1. cesium rubidium iridium sulfide CsRb2Ir3S6 [Cm, no. 8], (001) biaxial strain, ε = +1%: DFT (PBEsol) energy relative to the unstrained cell 2.460 meV/atom, mean in-plane stress, positive in tension 1.852 GPa
2. BaCu2GeS3Se [P1, no. 1], (100) biaxial strain, ε = -1%: DFT (PBEsol) energy relative to the unstrained cell 1.262 meV/atom, mean in-plane stress, positive in tension -0.978 GPa
3. CdMgSTe [Pmm2, no. 25], (100) plane strained biaxially by -2.25%, remaining dimensions unchanged: TM energy relative to the unstrained cell 10.74 meV/atom, mean in-plane stress, positive in tension -2.660 GPa
4. Au-Ag compound Au5Ag [P-62m, no. 189], under +2.25% shear between [0001] and [11-20]: EAM (force field) energy relative to the unstrained cell 0.625 meV/atom, shear stress 0.524 GPa